| crystal | space group | system | functional | result |
|---|---|---|---|---|
| MnFe7 | Im-3m | (411) face | r2SCAN meta-GGA | specific surface energy 2.34 J/m2 |
| calcite-type scandium borate | - | - | r2SCAN+rVV10 | magnetization M 0.00 μB/atom |
| ordered ZnSe0.8S0.2 | R3m | - | HSE06+D3 | magnetization M 0.00 μB/atom |
| La12Ni6Ga | Im-3 | (111) face, non-spin-polarized | r2SCAN meta-GGA | specific surface energy 0.84 J/m2 |